First-principles data

Crystal  Symmetry  System  Theory  avg. NN distance rNN [Å]  Slab thickness between the outermost nuclei [Å]  Shortest interatomic distance d_min [Å]
Ti₅InBi₂  I4/mcm, tetragonal  (100)-oriented surface, slab thickness = 10.6 Å  r2SCAN meta-GGA  2.795  9.287  2.716
MgZr₂Au₃  P4/mmm, tetragonal  (110)-oriented surface, slab thickness = 8.7 Å  r2SCAN meta-GGA  2.857  6.980  2.797
CsI₄  P2₁/c, monoclinic  (001)-oriented surface, slab thickness = 20.4 Å  r2SCAN meta-GGA  3.092  19.65  2.807
Ca₃Mg₂Ag  P4/mmm, tetragonal  (110)-oriented surface, slab thickness = 10.5 Å  r2SCAN meta-GGA  3.193  8.536  3.048